First-principles data

Crystal  Symmetry  Case  Functional  Result
orthorhombic Ta3LaO9  Cmcm  (100) surface  r²SCAN+rVV10  γ_surf 0.86 J/m²
cubic Sn8Ga7Pt8Ru  F-43m  -  PBEsol  B0 122 GPa